First-principles data

[LDA] Na2TaNbO6 (Fm-3m), under 2.5 GPa: mean atomic volume = 11.9 Å³ per atom
[PBE] normal spinel Mg2SnO4 (Fd-3m), at 10 GPa: mean atomic volume = 10.9 Å³ per atom